formula  space group  experiment  theory  birefringence  index of refraction (n)
Sr8Be2GeSi5O28B4  P2  -  r²SCAN, of the electrons alone, at long wavelengths  0.021  1.690
TaAlMg2N4  Pc  -  r²SCAN, of the electrons alone, at long wavelengths  0.077  2.178
rutile TiO2  -  size of the birefringence = 0.279 (rutile, single crystal, at 650 nm), refractive index = 2.9 (rutile, larger of the two principal indices)  HSE06, of the electrons alone, at long wavelengths  0.216  2.452
LiBO2  I-42d  -  r²SCAN, of the electrons alone, at long wavelengths  0.020  1.677